Sn2OS3 [P2/m, no. 10] by PET-MAD, harmonic, on a structure that the potential relaxed and DFT didn't => lowest optical phonon at Γ (negative if imaginary) by a learned potential -12 cm⁻¹, highest phonon at Γ without the LO shift by a learned potential 751 cm⁻¹, lowest phonon among the waves that double the cell (negative if imaginary) by a learned potential -12 cm⁻¹, most imaginary phonon (negative, or 0 if there is none) by a learned potential -12 cm⁻¹, top of the phonon spectrum by a learned potential 756 cm⁻¹
Cu4TiAs2P2 [R-3m, no. 166] by PET-MAD, harmonic, on a structure that the potential relaxed and DFT didn't => lowest optical phonon at Γ (negative if imaginary) by a learned potential 31 cm⁻¹, highest phonon at Γ without the LO shift by a learned potential 344 cm⁻¹, lowest phonon among the waves that double the cell (negative if imaginary) by a learned potential 16 cm⁻¹, most imaginary phonon (negative, or 0 if there is none) by a learned potential 0 cm⁻¹, top of the phonon spectrum by a learned potential 384 cm⁻¹, mean phonon frequency by a learned potential 180 cm⁻¹
Ni4AlPSe4 [P-3m1] by PET-OMat, harmonic, on a structure that the potential relaxed and DFT didn't => lowest optical phonon at Γ (negative if imaginary) by a learned potential 16 cm⁻¹, highest phonon at Γ without the LO shift by a learned potential 427 cm⁻¹, lowest phonon among the waves that double the cell (negative if imaginary) by a learned potential -13 cm⁻¹, most imaginary phonon (negative, or 0 if there is none) by a learned potential -13 cm⁻¹, top of the phonon spectrum by a learned potential 427 cm⁻¹
Al5Sr3P [Pmmn, no. 59] by PET-MAD, harmonic, on a structure that the potential relaxed and DFT didn't => lowest optical phonon at Γ (negative if imaginary) by a learned potential 20 cm⁻¹, highest phonon at Γ without the LO shift by a learned potential 375 cm⁻¹, lowest phonon among the waves that double the cell (negative if imaginary) by a learned potential 9 cm⁻¹, most imaginary phonon (negative, or 0 if there is none) by a learned potential 0 cm⁻¹, top of the phonon spectrum by a learned potential 380 cm⁻¹, mean phonon frequency by a learned potential 185 cm⁻¹